Simulation summary

WMoSe4 in P-6m2, Re on Mo's site, in the growth that favours it most | r2SCAN+rVV10 with HSE06 band edges | formation energy at the VBM for charge state +1 0.03 eV | formation energy at the VBM for charge state 0 0.94 eV | formation energy at the VBM for charge state -1 2.71 eV